Interstitial helium (He_i) in ruthenium aluminide (No. 221) (He partial pressure 1 bar, compound phases not considered) was studied in r2SCAN (remark: not checked against measurements), where its log10 of the helium solubility (atoms per host atom) at 100 °C equals -69.4, its log10 of the helium solubility (atoms per host atom) at 400 °C equals -41.2 and its log10 of the helium solubility (atoms per host atom) at 800 °C equals -28.0. Interstitial helium (He_i) in copper dialuminide (No. 140) (He partial pressure 1 bar, compound phases not considered) was studied in RPBE on rescaled r2SCAN geometries (remark: not checked against measurements), where its log10 of the helium solubility (atoms per host atom) at 100 °C equals -36.5, its log10 of the helium solubility (atoms per host atom) at 400 °C equals -23.1 and its log10 of the helium solubility (atoms per host atom) at 800 °C equals -16.8. Within PBEsol on rescaled r2SCAN geometries, interstitial helium (He_i) in titanium mononitride (No. 225) (He partial pressure 1 bar, compound phases not considered) (remark: not checked against measurements) is found to have a log10 of the helium solubility (atoms per host atom) at 100 °C of -75.1, a log10 of the helium solubility (atoms per host atom) at 400 °C of -44.6 and a log10 of the helium solubility (atoms per host atom) at 800 °C of -30.5. He trapped at a vacancy in Mo (Im-3m) (vacancies in equilibrium, under 1 bar of He, if no compound forms) was studied in r2SCAN+rVV10 on rescaled r2SCAN geometries (remark: not checked against measurements), where its log10 of the helium solubility (atoms per host atom) at 100 °C equals -72.6, its log10 of the helium solubility (atoms per host atom) at 400 °C equals -42.9 and its log10 of the helium solubility (atoms per host atom) at 800 °C equals -29.1. Interstitial helium (He_i) in metallic rhodium (No. 225) (He partial pressure 1 bar, compound phases not considered) was studied in r2SCAN (remark: not checked against measurements), where its log10 of the helium solubility (atoms per host atom) at 100 °C equals -74.8, its log10 of the helium solubility (atoms per host atom) at 400 °C equals -43.8 and its log10 of the helium solubility (atoms per host atom) at 800 °C equals -29.4.